DFT results

- Pd(111) on TaN-ended Ta2N(10−11) (ε-Fe2N structure): r2SCAN+rVV10 interface spacing 1.88 Å
- Sr-terminated strontium hafnate (101) with a magnesium(0001) overlayer: r2SCAN+rVV10 interface spacing 2.67 Å
- barium oxide (110) with a ruthenium(0001) overlayer: r2SCAN+rVV10 interface spacing 2.18 Å
- zinc fluoride (100) with a titanium(0001) overlayer: r2SCAN+rVV10 (remark: the interface didn't stay intact) interface spacing 1.20 Å
- calcium carbonate (10−14) with an iron(110) overlayer: r2SCAN+rVV10 interface spacing 2.21 Å
- tellurium dioxide (101) with a Cu$_3$Au(111) overlayer: r2SCAN+rVV10 interface spacing 2.21 Å
- C54-type titanium disilicide (001) with a copper(111) overlayer: r2SCAN+rVV10 interface spacing 2.09 Å
- zinc blende-type boron nitride (110) with a sodium(110) overlayer: r2SCAN+rVV10 interface spacing 2.30 Å